According to r2SCAN, Rb₂AcBiS₄ (P2/m, #10) (2 GPa) has a d_max from Rb to its first coordination shell of 3.352 Å and a volumetric change of -4.508 %. At the r2SCAN level, Rb₄AlGa₃Si₂Ge₂ (Imm2, #44) (ε_[001] = +1.6%, uniaxial) shows a d_max from Rb to its first coordination shell of 4.298 Å and a mean transverse strain ε_trans of -0.244 %. According to r2SCAN, Rb2TeS2 (Cmc21) (+2% biaxial strain in the (001) plane) has a d_max from Rb to its first coordination shell of 4.059 Å and a perpendicular strain ε_⊥ along the (001) normal of -0.990 %. According to r2SCAN, RbNaMgO2 (C2/c) (-1.5% biaxial strain in the (001) plane) has a d_max from Rb to its first coordination shell of 3.251 Å and a perpendicular strain ε_⊥ along the (001) normal of 1.206 %. According to r2SCAN, CsRbAu₂Te₂Se₄ (C2, #5) (ε_[100] = +1%, uniaxial) has a d_max from Rb to its first coordination shell of 3.985 Å and a mean transverse strain ε_trans of -0.322 %. According to r2SCAN, RbCdIrBr₄Cl₂ (C2, #5) (+2.4% (100) biaxial strain) has a d_max from Rb to its first coordination shell of 3.640 Å and a perpendicular strain ε_⊥ along the (100) normal of -2.324 %. According to r2SCAN, Rb₂SrCd₂S₄ (C2/m, #12) (+1% (001) biaxial strain) has a d_max from Rb to its first coordination shell of 4.309 Å and a perpendicular strain ε_⊥ along the (001) normal of -0.529 %. At the r2SCAN level, CsRb₃Sr₂Ca₂As₄ (Fmm2, #42) (1.5 GPa) shows a d_max from Rb to its first coordination shell of 3.410 Å and a volumetric change of -6.080 %. At the r2SCAN level, CsRb2InBr4 (P2/m) (+2.4% uniaxial strain along [010]) shows a d_max from Rb to its first coordination shell of 3.538 Å and a mean transverse strain ε_trans of -0.908 %. At the r2SCAN level, Rb₂NaInI₄ (P2/m, #10) (+1.5% (100) biaxial strain) shows a d_max from Rb to its first coordination shell of 3.753 Å and a perpendicular strain ε_⊥ along the (100) normal of -1.826 %.